- Dy2O3 (Ia-3), interstitial Ta: r²SCAN with HSE06 band edges (remark: a lower state may be missing; an unsure finite-size correction) no-phonon line energy for hole trapping by the defect in charge state +4 2.77 eV, Franck–Condon shift for hole capture at charge +4 1.15 eV, mean energy of the phonons coupled to hole capture by a centre of charge +4 58 meV, Huang–Rhys factor S (lower bound, hole capture, q = +4) 19.7, classical NMP hole-capture barrier (initial charge state +4) 0.57 eV, PL FWHM (300 K, hole capture, initial charge +4) 0.68 eV
- HfZrO4 (Cmmm), Fe on Hf's site: r²SCAN with HSE06 band edges (remark: this method missed its lab check on levels) no-phonon line energy for hole trapping by the defect in charge state -2 3.37 eV, Franck–Condon shift for hole capture at charge -2 0.88 eV, mean energy of the phonons coupled to hole capture by a centre of charge -2 73 meV, Huang–Rhys factor S (lower bound, hole capture, q = -2) 12.2, classical NMP hole-capture barrier (initial charge state -2) 1.75 eV, PL FWHM (300 K, hole capture, initial charge -2) 0.63 eV
- MgAl2O4 spinel (Fd-3m), Mo on Mg's site: r²SCAN with HSE06 band edges no-phonon line energy for hole trapping by the defect in charge state +1 4.18 eV, Franck–Condon shift for hole capture at charge +1 1.37 eV, mean energy of the phonons coupled to hole capture by a centre of charge +1 84 meV, Huang–Rhys factor S (lower bound, hole capture, q = +1) 16.4, classical NMP hole-capture barrier (initial charge state +1) 1.44 eV, PL FWHM (300 K, hole capture, initial charge +1) 0.83 eV
- CuAu-ordered Ga0.5Al0.5As, Ti_Al center, an ordered alloy: DD-RSH-CAM (remark: this method missed its lab check on levels) no-phonon line energy for hole trapping by the defect in charge state -1 1.42 eV, Franck–Condon shift for hole capture at charge -1 0.13 eV, mean energy of the phonons coupled to hole capture by a centre of charge -1 31 meV, Huang–Rhys factor S (lower bound, hole capture, q = -1) 4.2, classical NMP hole-capture barrier (initial charge state -1) 3.23 eV, peak photon energy emitted if hole capture by the -1 charge state is radiative 1.29 eV
- alpha-arsenic(III) selenide, Sn_As center, on the 4e site with 3 Se neighbours at a mean 2.42 Å: DD-RSH-CAM (remark: a charge may not be stable; this method missed its lab check on levels) 0–0 transition energy for electron capture starting from charge state 0 1.27 eV, relaxation energy for electron capture in charge state 0 0.40 eV, avg. phonon energy (e⁻ capture at q = 0) 17 meV, lower limit on the Huang–Rhys factor for electron capture by a center of charge 0 24.0, classical NMP barrier (e⁻ capture, initial charge state 0) 0.47 eV, Eem (radiative e⁻ capture, initial charge 0) 0.86 eV
- alpha-germanium(II) telluride (R3m, No. 160), Si_i center: DD-RSH-CAM (remark: a lower state may be missing; may be too deep; a charge may not be stable; the guest may have taken a host atom's site; this method missed its lab check on levels) 0–0 transition energy for electron capture starting from charge state +2 0.40 eV, relaxation energy for electron capture in charge state +2 0.35 eV
- alpha-aluminum trifluoride (R-3c, No. 167), Ni_i center: DD-RSH-CAM (remark: a lower state may be missing; this method missed its lab check on levels) no-phonon line energy for hole trapping by the defect in charge state +1 9.14 eV, Franck–Condon shift for hole capture at charge +1 1.77 eV, mean energy of the phonons coupled to hole capture by a centre of charge +1 63 meV, Huang–Rhys factor S (lower bound, hole capture, q = +1) 28.1, classical NMP hole-capture barrier (initial charge state +1) 7.68 eV, peak photon energy emitted if hole capture by the +1 charge state is radiative 7.37 eV
- h-boron nitride (P6_3/mmc, No. 194), Ta_i center: HSE06 (remark: a lower state may be missing; this method missed its lab check on levels) no-phonon line energy for hole trapping by the defect in charge state 0 2.99 eV, Franck–Condon shift for hole capture at charge 0 0.50 eV, mean energy of the phonons coupled to hole capture by a centre of charge 0 112 meV, Huang–Rhys factor S (lower bound, hole capture, q = 0) 4.5, classical NMP hole-capture barrier (initial charge state 0) 3.10 eV, peak photon energy emitted if hole capture by the 0 charge state is radiative 2.49 eV